Computed values

r2SCAN+U predicts that perovskite MnSnO$_3$ in Pnma has an electrons per atom (filled shells, Mn 3d) of 5.2, a band centre from the valence band top (filled shells, Mn 3d) of -2.14 eV, an electrons per atom (filled shells, Sn 5s) of 0.6, a band centre from the valence band top (filled shells, Sn 5s) of -7.32 eV, an electrons per atom (filled shells, Sn 5p) of 0.9 and a band centre from the valence band top (filled shells, Sn 5p) of -4.82 eV.
DFT (r2SCAN) gives Ca$_4$RhPt in C2/c a shear modulus of 18.4 GPa, a Young's modulus of 48.0 GPa, a Poisson ratio of 0.30, a density of 4.72 g/cm³, a hydrostatic bulk modulus of 40.2 GPa and a universal anisotropy index of 1.2.
r2SCAN+rVV10 gives Tl$_2$CdCl$_4$ in Pbam a formation energy of -1.32 eV/atom.
r2SCAN+U gives EuAl$_2$Se$_4$ in Cccm a Curie Weiss temperature of -3.2 K.
DFT (r2SCAN) gives ordered HfGa$_{0.75}$Al$_{0.25}$ in Pmm2 a reflectance (450 nm) of 38 %, a reflectance (550 nm) of 43 %, a reflectance (633 nm) of 47 % and a reflectance (650 nm) of 49 %.
DFT (r2SCAN) gives Na3Y2AcS6 in C2/m a calculated least direct gap with spin-orbit coupling of 3.08 eV.
r2SCAN+U+rVV10 predicts that NiRe$_2$O$_8$·4H$_2$O in P$\bar{1}$ has a formation energy of -1.40 eV/atom.
DFT (r2SCAN) predicts that SrLa$_4$Al$_4$TiO$_{15}$ in Cmmm has an electron density of states mass of 5.3 m_e, an effective density of conduction states at 300 K of 3.1e+20 per cm³, a distance to the next conduction band of 0.07 eV, a hole mass of 1.8 m_e, a hole density of states mass of 4.7 m_e and an effective density of valence states at 300 K of 2.5e+20 per cm³.